| formula | symmetry | case | functional | calculated E_gap [eV] |
|---|---|---|---|---|
| PdAg8 | I4/mmm | - | LDA | 0.00 |
| CoFePt₄Ta₂ | Cmmm, no. 65 | - | LDA | 0.00 |
| Cs₃HO₄Se | P4̄3m, no. 215 | fixed Cs₃SO₄H cell | mBJ | 4.95 |
| Cl₆KSrTl | P312, no. 149 | - | r²SCAN | 2.90 |